Q: What does r2SCAN with half a core hole give for an O atom (neighbours Zn at 1.87 Å (which has 4 O), Zn at 1.94 Å (4 O), In at 2.03 Å (5 O)) in amorphous phase of InGaZnO₄ (270 K/ps quench) (melt-quench model no. 3, without defects, 1 eV smearing, energy calibration from the experimental ZnO peak position) (remark: such values missed their lab check; a learned potential made the glass)?
A: The oxygen K-edge XAS onset (0.25 Mb cross-section threshold) is 531.47 eV, the E_centroid (O K-edge XAS, 528–548 eV) is 538.75 eV, the O K-edge XANES peak energy (peak 1 of 4) is 534.3 eV, the energy of the 2nd of 4 maxima in the oxygen K-edge X-ray absorption spectrum is 536.6 eV, the O K-edge absorption peak energy (3rd of 4 peaks) is 539.5 eV and the X-ray absorption peak energy Ep (O K edge, 4th of 4 peaks) is 545.3 eV.